TaCo<sub>2</sub>Al<sub>5</sub> (I4/mmm) | TM | R at 589 nm 55.41 % | refractive index at a wavelength of 589 nm 3.722 | imaginary refractive index (589 nm) 3.330 | refractive index at a wavelength of 193 nm 1.594 | imaginary refractive index (193 nm) 2.674
Ti<sub>2</sub>Fe<sub>2</sub>Rh<sub>2</sub>SiAl (P-4m2), at the lattice parameters of Ti<sub>2</sub>Fe<sub>2</sub>Rh<sub>2</sub>GaAl | PET-OMat-S (machine-learned potential) | elastic constant C<sub>44</sub> 99.36 GPa | Poisson's ratio from the Hill-averaged bulk and shear moduli 0.303 | longitudinal acoustic velocity (polycrystalline average) 6.489 km s⁻¹ | v<sub>t</sub> (polycrystal) 3.451 km s⁻¹ | Debye temperature from elastic wave velocities 484.6 K
Fe<sub>5</sub>RhPd<sub>2</sub> (I4/mmm) | SCAN+rVV10 | electronic DOS in a window of about ±0.2 eV centered on the Fermi energy 0.869 states/eV per atom | spin polarisation near the Fermi level -66.80 % | maximum site-projected spin moment 3.067 μB
ordered InTe<sub>0.5</sub>Se<sub>0.5</sub> (Fmmm) | GW (G0W0 from HSE06) | calculated E<sub>g</sub>^dir 0.614 eV